Computed values

crystal & space group & theory & theoretical VBM–CBM gap [eV] \\
\hline
KSrMn₂Br₈ & P3̄ & HSE06 hybrid DFT & 0.00 \\
TlAgFeBr₄ & I4̄ & r2SCAN+U+rVV10 & 2.27 \\
AgAlGeS4 & I-4 & HSE06 hybrid DFT & 3.36 \\
Li₃Tl₃VCl₈ & R3̄m & HSE06 hybrid DFT & 1.66 \\
Cr₅Al & Cmmm & HSE06 hybrid DFT & 0.07 \\
BaP₂TeO₈ & R32 & HSE06 hybrid DFT & 4.39 \\
SrAg2AuBr8 & P2/m & HSE06 hybrid DFT & 0.00 \\
SrSn₃Br₈ & R3̄m & HSE06 hybrid DFT & 2.92 \\